Simulation summary

- PN2Cl5 in P1, triclinic: HSE06+D3(BJ) computed band-gap energy 4.33 eV
- Cs2AsCl5 in I4mm, tetragonal: M06-SX computed band-gap energy 4.45 eV